crystal; space group; case; functional; remark; result
hexagonal GaTe; P63/mmc; -; HSE06+D3(BJ); -; DOS within ~0.4 eV of EF 0.006 states/eV per atom
Pt6PdSn; P4/mmm; -; SG4; -; DOS within ~0.4 eV of EF 0.992 states/eV per atom
NiAuIn4; P4/mmm; -; r2SCAN meta-GGA; -; DOS within ~0.4 eV of EF 0.375 states/eV per atom
Au3SnSb2; I4/mmm; neutral Au vacancy (next to 5 Sb and 1 Sn), 30-atom cell; DFT-LDA; -; DOS within ~0.4 eV of EF 0.413 states/eV per atom
MoCu3Se4; P-43m; Cl substituting for Se, 1 in 16; DFT (PBEsol); -; DOS within ~0.4 eV of EF 0.753 states/eV per atom
BaAuGe; P63/mmc; -; r2SCAN meta-GGA; -; DOS within ~0.4 eV of EF 0.690 states/eV per atom
Sr3NbTi2O9; P-3m1; S substituting for O (next to 2 Ti), 1 in 27; HISS; -; DOS within ~0.4 eV of EF 0.167 states/eV per atom
LaPd4Zn8; C2/m; -; TM; -; DOS within ~0.4 eV of EF 0.469 states/eV per atom
Hf4NbCN4; Cm; neutral Nb-on-Hf antisite (site 4 of 4), 30-atom cell; HSE06 hybrid DFT; -; DOS within ~0.4 eV of EF 0.256 states/eV per atom
AuAg2Sn; P4/mmm; In atom occupying an Ag lattice site, 1/16 substitution; DFT-LDA; -; DOS within ~0.4 eV of EF 0.311 states/eV per atom
Hf6NiTe2; P31m; -; HSEsol; -; DOS within ~0.4 eV of EF 0.455 states/eV per atom
Mn4N; Pm-3m; Bi atom occupying a Mn lattice site (12-fold site), x_Bi = 6.25%; rev-vdW-DF2; doubtful: the run may have ended in a false, metastable or unconverged electronic or spin state; "DOS within ~0.4 eV of EF 1.229 states/eV per atom; net spin magnetic moment per cell 0.009 μ_B; largest atomic spin magnetic moment 0.000 μ_B"